Calculated properties

Within AM05, the (010) surface of Ga4P3Sb (Cm) (4.0 Å film) is found to have an electron affinity χ of 3.43 eV.
Within LDA, the (100) facet of K3OBr (P4/mbm) (7.3 Å film) is found to have an electron affinity χ of 1.53 eV.
The (100) surface of HfSnGe2O8 (Imm2) (9.8 Å film) was studied in PBEsol, where its electron affinity χ equals 6.11 eV.
Within HSE06, the (010) facet of Cu2HgSiSeTe3 (Cm) (8.5 Å film) (remark: doubtful: the cells may differ in a second way, such as a distortion that only some of them made, so their differences needn't come from the stated change) is found to have an electron affinity χ of 4.17 eV.
The (11-20) facet of NaGaSi (P63/mmc) (4.1 Å film) was studied in PBEsol, where its electron affinity χ equals 2.68 eV.
A sheet of ordered BiSbS1.5Te1.5 (P2/m) (1 layer) was studied in r²SCAN+D3(BJ), where its electron affinity χ equals 4.84 eV.
Within HSE06, a (110) film of Ga2NP (about 9 Å thick (on the ordered crystal's own axes), with Sb for the outermost P) is found to have an electron affinity χ of 3.47 eV.
Within PBEsol, the (100) surface of Ga2BN3 (Imm2) (5.9 Å film) is found to have an electron affinity χ of 3.52 eV.
In the lab, ZnSe (F-43m) shows an electron affinity of 4.06 eV. Within HSE03, the (100) facet of ZnSe (Pmmn) (6.0 Å film) is found to have an electron affinity χ of 3.70 eV.
Within r2SCAN, the (100) facet of Zn2Ge3O8 (C2/m) (4.8 Å film) is found to have an electron affinity χ of 3.09 eV.
Within HSE06, the (11-20) facet of CdCN2 (R-3m) (8.8 Å film) is found to have an electron affinity χ of 2.26 eV.
The (11-20) facet of BaCa2Br6 (P-31m) (11.0 Å film) was studied in WC, where its electron affinity χ equals 2.59 eV.
The (100) facet of Li2MnTeO6 (C2) (4.7 Å film) was studied in HSE06, where its electron affinity χ equals 4.13 eV.
The (100) surface of KIO2F2 (Pca21) (12.4 Å film) was studied in vdW-DF, where its electron affinity χ equals 1.75 eV.
A sheet of ordered MoS1.25Se0.5Te0.25 (Pm) (3 layers) was studied in HISS (remark: doubtful), where its electron affinity χ equals 3.67 eV.
The (100) surface of MgCdO2 (Pmmn) (9.4 Å film) was studied in HSE06, where its electron affinity χ equals 3.74 eV.
The (100) facet of ordered Mg0.4Cd0.6Se0.4Te0.6 (I-4m2) (8.9 Å film) was studied in PBEsol, where its electron affinity χ equals 4.02 eV.
Within HSE06, the (001) facet of K2TlVSe4 (I-42m) (19.1 Å film) is found to have an electron affinity χ of 4.01 eV.
Within HSE06, the (100) facet of YAgS2 (C2) (13.3 Å film) is found to have an electron affinity χ of 3.94 eV.
The (11-20) surface of MgHfAs2 (R3m) (5.7 Å film) was studied in r2SCAN, where its electron affinity χ equals 4.50 eV.
The (001) facet of AlVO4 (C2/m) (6.0 Å film) was studied in BEEF-vdW, where its electron affinity χ equals 4.91 eV.
Within PBEsol, the (100) facet of ordered Hg0.2Zn0.8Te (I-4m2) (8.7 Å film) is found to have an electron affinity χ of 3.74 eV.
Within MS0, the (110) facet of TaN (I41md) (13.3 Å film) is found to have an electron affinity χ of 2.62 eV.
The (110) facet of AgBiSF2 (Cmcm) (11.0 Å film) was studied in SG4, where its electron affinity χ equals 3.12 eV.
A sheet of SbAsTe3 (C2/m) (1 layer) was studied in HSE06+D3, where its electron affinity χ equals 4.19 eV.
The (11-20) facet of BaOsF6 (R-3) (3.7 Å film) was studied in HISS, where its electron affinity χ equals 3.80 eV.
Within HSE12s, the (101) facet of LaAuO (P4/nmm) (7.0 Å film) is found to have an electron affinity χ of 2.88 eV.
Within r²SCAN+D3(BJ), a sheet of MgPSe3 is found to have an electron affinity χ of 3.74 eV.
Within LDA, the (010) surface of Pb5CdS6 (C2/m) (12.3 Å film) is found to have an electron affinity χ of 3.66 eV.
A (101) film of PtTe (about 14 Å thick, with S for the outermost Te) was studied in SOGGA, where its electron affinity χ equals 5.15 eV.
The (110) facet of In3NP2 (Cmc21) (11.5 Å film) was studied in N12, where its electron affinity χ equals 4.13 eV.
The (11-20) surface of SrCaNI (R-3m) (9.6 Å film) was studied in r2SCAN, where its electron affinity χ equals 1.97 eV.